Simulation summary

compound & space group & system & method & remark & result \\
\hline
4H-SiC & P63mc & As–N complex (As_Si–N_i), 4H polytype, charge 0, on the Si site with 4 C at 1.89 to 1.90 Å, atom: N with 1 C at 1.42 Å and 3 Si at 1.65 to 2.02 Å, part of the defect & HSE06 ΔSCF on r2SCAN geometries & such values missed their lab check & core-level N 1s binding-energy shift (relative to N on C's site at charge +1) -2.59 eV \\
beta-Si3N4 & - & O–vacancy complex (O_N–v_N), charge -1, spin 1/2, on the N site with 3 Si at a mean 1.73 Å and the N site with 3 Si at a mean 1.74 Å, about Cs symmetry, nucleus: N with 3 Si at 1.72 to 1.74 Å, 3.77 Å from the atom with the most spin, mean of 2 alike & r2SCAN on HSE06 geometries & - & quadrupole coupling eQVzz/h of ¹⁴N -2.26 MHz; net spin on the atom (in its Voronoi cell) 0.016 electrons \\
O-vacancy defect with H and F added, near the a-Al2O3/a-InGaZnO4 heterointerface & - & 1.5 Å deep in a-InGaZnO4, measured from interface 1 & r²SCAN & one site in one model; shallow levels aren't counted & stable charge across the gap of amorphous InGaZnO4 2 e \\
AlNb2C MAX phase & P63/mmc & structure optimized with r2SCAN & r²SCAN & - & product ρλ of resistivity and mean free path (constant mean free path, along a) 9.93 ×10⁻¹⁶ Ω m²; product ρλ of resistivity and mean free path (constant mean free path, along c) 41.9 ×10⁻¹⁶ Ω m²; product ρλ of resistivity and mean free path (constant mean free path, from the conductivity's mean over directions) 13.3 ×10⁻¹⁶ Ω m² \\
Pd at the Σ5 (210)[001] symmetric tilt grain boundary in fcc Cu & - & one solute atom per 0.86 nm² & r²SCAN & this method missed its lab check & segregation energy from a substitutional site in bulk Cu (negative if bound) (most stable site) -0.35 eV \\
low quartz (SiO2) & - & O self-interstitial, total magnetic moment 1 μB for q = -1 and 0 μB for q = -2, metastable configuration at q = -2 & HISS & - & mass-weighted displacement ΔQ between the charge states (-1/-2) 3.76 amu^½ Å; largest displacement of an atom between the charge states (-1/-2) 0.53 Å \\
bare (110) face of molybdenum & - & methanethiol adsorbed, 1.12 nm² supercell & transition-state theory on r2SCAN+rVV10 & - & Arrhenius activation energy of molecular desorption (250 °C) 1.70 eV; log10 of the prefactor of molecular desorption in s⁻¹ (250 °C) 17.2; log10 of the rate constant of molecular desorption in s⁻¹ (150 °C) -3.1; log10 of the rate constant of molecular desorption in s⁻¹ (250 °C) 0.8; log10 of the rate constant of molecular desorption in s⁻¹ (350 °C) 3.4; log10 of the rate constant of molecular desorption in s⁻¹ (450 °C) 5.3 \\
amorphous 1:2:1 indium-gallium-zinc oxide & - & O atom (bonded to 3 In and 1 Zn; 2.92 Å from the defect) at an O vacancy holding one H (charge -1; as H on metal; the missing O was bonded to 1 In, 2 Ga and 1 Zn; nearest metals Ga at 1.8 Å, In at 2.0 Å, In at 2.2 Å, Zn at 2.5 Å and In at 3.2 Å) & r²SCAN & such values missed their lab check; a learned potential made the glass; the structure isn't a minimum in HSE06; metals trap two of the electrons, and in HSE06 such forms are almost never as stable as charge +1 & quadrupole coupling C_Q of ¹⁷O -3.49 MHz; field-gradient asymmetry η 0.62 \\
amorphous InGaZnO4 of low density (5.53 g/cm³) & - & O atom (bonded to 4 In; 3.21 Å from the defect) at an O vacancy holding two H (charge 0; as two H on metals; the missing O was bonded to 2 In, 1 Ga and 1 Zn; nearest metals Ga at 1.7 Å, Zn at 2.1 Å, In at 2.5 Å, In at 2.8 Å and Ga at 2.9 Å) & r²SCAN & not checked against measurements; a learned potential made the glass; with the core hole its sign may differ & initial-state O 1s binding-energy shift (relative to its element's mean in the defect-free film) -0.13 eV; initial-state O 1s binding-energy shift (relative to the same atom without the defect) -0.06 eV \\
amorphous AlN network & - & one Ne atom, at the diffusion-path bottleneck for a single cell, surrounding ring of 4 Al and 4 N, nearest atom of the undisturbed glass 1.85 Å from the centre, closest gas–glass pair Ne–Al at 1.99 Å & r2SCAN+rVV10 & a learned potential made the glass; bonds of the glass change & length of the hop over the barrier 4.7 Å; largest net move of an atom of the glass in the hop over the barrier 0.4 Å; barrier of that single hop from its shallower side (at coarser settings) 1.42 eV; barrier of that single hop from its deeper side (at coarser settings) 1.66 eV \\
PtSi & Pnma & (110) surface, outer planes as cut: Si/Si/Pt2/Si at depths of 0.0/0.4/1.0/1.5 Å, axes: 5.7 × 3.6 × 6.0 Å & optB88-vdW//rev-vdW-DF2 & not checked against measurements & surface energy (at mid-range chemical potentials) 1.46 J/m² \\
gaseous phosphoryl chloride (POCl3) & - & P atom (bonded to O and 3 Cl), single molecule in vacuum & r2SCAN on r2SCAN+rVV10 geometries & - & Bader charge of P (ground state) 3.07 e; Bader charge of P (with the core hole, counting its charge) 1.99 e \\
reaction of aqueous HF with Si(SiH3)(OH)2-H (a cluster model of silicon) that breaks the Si-H bond & - & plus 3 explicit H2O, etchant conc. 1 M, proceeding associatively & r2SCAN-D4/SMD//B3LYP-D4 & this method missed its lab check & Gibbs energy of the reactant complex relative to the separated reactants (25 °C) 8.7 kJ/mol; Gibbs energy of the first transition state relative to the separated reactants (Si-F forms and H transfer, 25 °C) 46.7 kJ/mol; Gibbs energy of the intermediate relative to the separated reactants (adduct, 25 °C) 37.8 kJ/mol; Gibbs energy of the second transition state relative to the separated reactants (Si-H breaks and H transfer, 25 °C) 40.6 kJ/mol; Gibbs energy of the product complex relative to the separated reactants (25 °C) -96.9 kJ/mol \\
Sn-doped monoclinic Hf0.5Zr0.5O2 (P21/c) with 6.25% of cation sites doped and uncompensated O vacancies on 1.56% of O sites & - & relaxed lattice parameters and positions (zero stress), one Hf15Zr15Sn2O63 SQS, no configurational averaging & r2SCAN+rVV10 & not checked against measurements & shortest edge of the pseudocubic cell 5.095 Å; middle edge of the pseudocubic cell 5.209 Å; longest edge of the pseudocubic cell 5.276 Å \\
a free-standing (001) film of 6 cation layers cut from tetragonal (P42/nmc) ZrO2 & - & indexed on a 3.6 × 3.6 × 5.2 Å cell, with 2 HF taken up on each face per 26 Å² cell & one-shot HSE06 on r2SCAN+rVV10 orbitals and geometries & not checked against measurements; it may have no barrier to the lower form; sensitive to the arrangement of H; only metastable; the k-mesh can miss a band edge & electron affinity (from the bulk band edge, mean of both faces) 2.98 eV \\
Si vacancy near the interface of SiO2 on 4H-SiC(11-20) & - & on the 4H-SiC side, 5.3 Å from interface 2, site with 4 C nearest neighbors & HSE06 & one site in one model; this method missed its lab check & isotropic C-13 hyperfine coupling of the atom with the most spin (charge state -1) 39.0 MHz \\
lead-doped Hf0.5Zr0.5O2 in the polar Pca2_1 phase, Pb on 3.12% of cation sites with compensating V_O on 1.56% of O sites & - & zero stress, single Zr16Hf15PbO63 SQS cell, homogeneous polarization switching with polar and spacer layers interchanged & HSE06 on r2SCAN+rVV10 geometries & not checked against measurements; may be too low, as this method's own top may lie elsewhere; another path to the same state is lower & switching barrier 56.4 meV per formula unit \\
the transition state of the gas-phase ligand exchange ZrCl4 + SiH2I2 → ZrCl3I + SiH2ClI & - & singlet path & ωB97X-D3(BJ) & - & Si-Cl distance (forming bond) 2.31 Å; Si-Cl Mayer bond order (forming bond) 0.67 \\
gas-phase dissociation HfCpCl2 → HfCl2 + Cp & - & - & r2SCAN-D4//ωB97X-D3(BJ) & not checked against measurements & bond dissociation energy at 0 K 4.69 eV \\
AlCpCl adsorbed on Al-terminated θ-CuAl2(001) & - & - & optB88-vdW//rev-vdW-DF2 & the same calculation in rev-vdW-DF2 missed its lab check & formation energy (against Al(s), CH4(g), HCl(g) and H2(g)) 3.42 eV \\
amorphous 5:1:6 indium-gallium-zinc oxide & - & In atom (neighbours O at 2.04, 2.09, 2.09 and 2.12 Å; nearest metal Zn at 3.02 Å; 2.4 Å from the defect) at an O vacancy (charge +2; the missing O was bonded to 2 In and 2 Zn; nearest metals Zn at 2.0 Å, Zn at 2.4 Å, In at 2.4 Å, In at 2.7 Å and Zn at 3.0 Å) & HSE06 ΔSCF on r2SCAN geometries & not checked against measurements; a learned potential made the glass; without the cell's charged background, about 0.2 eV higher per unit of positive charge & core-level In 3d binding-energy shift (relative to its element's mean in the defect-free film) 0.58 eV \\
Ru & P63/mmc & free-standing 1.71 nm thick (0001) film, 8 atomic layers, with 7.9 O atoms/nm² adsorbed in an ordered layer on the top face, 300 K, current along [1-100] & PBEsol on rescaled r2SCAN geometries & not checked against measurements & ballistic conductance per width (Fermi level shifted by -0.2 eV) 29.7 G₀/nm; ballistic conductance per width (Fermi level shifted by -0.1 eV) 28.7 G₀/nm; ballistic conductance per width (Fermi level shifted by +0.1 eV) 30.2 G₀/nm; ballistic conductance per width (Fermi level shifted by +0.2 eV) 30.1 G₀/nm \\
elementary step CH3CHCHCH2* + * → CH2CHCHCH2* + H* on Rh(211) & - & - & rev-vdW-DF2 & this method missed its lab check & activation barrier from the adsorbed reactant 0.23 eV \\
surface reaction Ir(CH2CHCH2)(CO)_ads → Ir(CH2CHCH2)_ads + CO_ads over Ir(111) & - & - & r2SCAN+rVV10//rev-vdW-DF2 & the same calculation in rev-vdW-DF2 missed its lab check & activation barrier from the adsorbed reactant 0.19 eV \\